According to WC, In3GaSbP3 (Amm2, orthorhombic) (remark: doubtful: it includes the strain energy of another functional's geometry) has an In3GaSb4–In3GaP4 mixing energy (Amm2 endmembers as reference) of 15.26 meV per atom.
According to HSE06, In3GaSb3P (Pm) (remark: doubtful: it includes the strain energy of another functional's geometry) has an In3GaSb4–In3GaP4 mixing energy (Amm2 endmembers as reference) of 42.62 meV per atom.